Simulation summary

| Crystal | Space group | System | Theory | Remark | Average distance between the defect Si atom and 3 neighboring O atoms [Å] |
|---|---|---|---|---|---|
| monoclinic hafnia | P21/c, monoclinic | scandium–silicon complex (Sc(Hf)–Si(Hf)), charge state -2, C1 symmetry | HSE06 at r2SCAN's lattice | - | 1.665 |
| alpha-aluminum oxide | - | silicon–vacancy complex (Si(Al)–V(Al)), charge state +1, C3 symmetry | PBEsol at r2SCAN's lattice | the ground state's spin is unsure | 1.780 |